Calculated properties

At the DFT-r2SCAN level, Ba2PdGe3 (No. 191) shows an energy of formation of -0.74 eV/atom.